## orthorhombic Ag4 Ca1 Ge2 [Cmmm]
r2SCAN results
ε1 at 633 nm: -6.3
ε2 at 633 nm: 11

## K3Ce2PaTe6 [C2/m]
r2SCAN+rVV10 results
average Bader charge of K: 0.79 e
average Bader charge of Ce: 1.68 e
average Bader charge of Pa: 1.86 e
average Bader charge of Te: -1.27 e

## monoclinic Al2 La1 Sb4 Sr2 [C2/m]
r2SCAN+rVV10 results
La quadrupolar coupling constant CQ (absolute value): 33.3 MHz
highest-frequency La NQR line: 7.09 MHz
Vzz at the Al nucleus: -1.34 ×10²¹ V/m²
Al quadrupolar asymmetry parameter ηQ: 0.19
Al quadrupolar coupling constant CQ (absolute value): 4.75 MHz
highest-frequency Al NQR line: 1.42 MHz

## tetragonal Ir6 Ta1 W1 [P4/mmm]
r2SCAN results
E_form: -0.53 eV per atom

## orthorhombic Cu1 Hf1 Si1 [Pnma]
r2SCAN results
single-crystal elastic constant C44: 123 GPa
single-crystal elastic constant C55: 96.0 GPa
single-crystal elastic constant C66: 104 GPa

## orthorhombic As1 Ca1 Pd2 [Pnma]
r2SCAN results
unscreened free-carrier plasma energy ħω_p: 2.57 eV
unscreened plasma energy (minimum over polarisation directions): 1.88 eV
lowest plasmon frequency: 12.51 eV
solar absorptance αs (opaque): 53 %
luminous transmittance of a 10 nm thick film: 32 %
width of the photon-energy range with hyperbolic dispersion: 0.00 eV

## tetragonal Eu5 H1 Si3 [I422]
r2SCAN results
distance between the nearest europium and hydrogen atoms: 2.41 Å
smallest silicon–silicon separation d_min: 2.42 Å
distance between the nearest europium and silicon atoms: 3.14 Å

## tetragonal Mo1 Zr1 [P4/nmm]
r2SCAN results
average imaginary part of the interband relative permittivity (800–2500 nm): 49